{"compound": "Nb3CrB7", "space_group": "Cmcm", "system": "(113) surface, ending in B over NbCrB4", "method": "r2SCAN meta-GGA", "workfunction [eV]": 4.43}
{"compound": "Ni-Ru-Ga compound NiRu₂Ga₃", "space_group": "No. 65", "system": "(001) face, a half layer of Ga termination above NiRu₂", "method": "r2SCAN meta-GGA", "out-of-plane displacement of outer gallium atoms (positive away from the slab centre) [Å]": -0.23}
{"compound": "(101̄7)-oriented GeInTe₃ surface", "space_group": "No. 148", "system": "Te termination above Te (out of GeTe), Ge (out of GeTe), In, Te and Te, from the bulk band edges", "method": "HSE06 hybrid DFT", "ionization energy [eV]": 5.65}
{"compound": "barium magnesium titanium nitride BaMg₃TiN₄", "space_group": "No. 8", "system": "Mg-on-Ba antisite defect", "method": "r2SCAN with HSE06 band edges", "charge-state transition level (0/1−) referenced to the VBM [eV]": 2.89, "charge-state transition level (0/1−) under the CBM [eV]": 0.44}